We ran PBEsol on Cr8Rh [I4/mmm] and found that its density of states within about 0.4 eV of the Fermi level is 1.056 states/eV per atom.

When a sheet of Hf3S2Se2Te2 [C2] (1 layer) is calculated with vdW-DF, the calculated band gap is 0.50 eV.

When a substitutional Pb impurity at the Ag site in AgInSe2 [R-3m] (25% Pb substitution) is calculated with PBEsol, the density of states within about 0.4 eV of the Fermi level is 0.164 states/eV per atom.

When SrLaAgIn [F-43m] is calculated with SevenNet-l3i5 (machine-learned potential), the shear modulus (Hill average) is 15.03 GPa, the Young's modulus (Hill average) is 40.06 GPa, the elastic constant C11 is 56.41 GPa, the elastic constant C12 is 31.67 GPa, the elastic constant C44 is 17.12 GPa and the Poisson's ratio (Hill average) is 0.333.

When a substitutional W impurity at the Mo site (next to 2 Mo, 6 Si and 4 Ta) in TiMo2TaSi4 [Pmm2] (substituted fraction x = 1/8) is calculated with optB88-vdW, the density of states within about 0.4 eV of the Fermi level is 0.497 states/eV per atom.

We ran PBEsol on Mn6CN2 [P-31m] and found that its density of states within about 0.4 eV of the Fermi level is 0.901 states/eV per atom, its spin polarisation near the Fermi level is 15.40 % and its largest spin moment on one atom is 1.689 μB.

When the (11-20) surface of MoRhCo2 [P3m1] (8.0 Å film) is calculated with SOGGA, the density of states within about 0.2 eV of the Fermi level is 1.304 states/eV per atom, the spin polarisation near the Fermi level is -30.98 % and the largest spin moment on one atom is 1.926 μB.

When a neutral interstitial O atom in Co7Ge2Si2 [P3m1] (33-atom cell, μ_i = μ_i(pure element)) is calculated with HSE06 (remark: doubtful: it includes the strain energy of another functional's geometry), the defect formation energy is -2.55 eV.

We ran LDA on a neutral Ti-on-Sr antisite defect (site 1 of 2) in Sr3Ti2SnO9 [P-3m1] (supercell size: 30 atoms) (remark: doubtful: the moment doesn't fit the electron count, so bands are partly filled on this k-mesh) and found that its net spin moment of the cell is 1.802 μB and its largest spin moment on one atom is 1.361 μB.

When Mg2AgGaS4 [I-42m] is calculated with PBEsol, the onset of strong absorption (10 per μm) is 3.114 eV, the reflectance at 589 nm is 21.20 %, the refractive index at 589 nm is 2.706, the extinction coefficient at 589 nm is 0.037, the refractive index at 193 nm is 2.613 and the extinction coefficient at 193 nm is 1.676.

We ran r2SCAN+D4 on In2Ga3AsSb4 (010) [Imm2] (8.8 Å thick film) and found that its calculated smallest direct gap is 0.511 eV.

We ran PET-MAD-S 1.6 (machine-learned potential) on Nb2IrPd [P4/mmm] and found that its lowest optical phonon at the zone centre (negative if imaginary) is 95.21 cm⁻¹.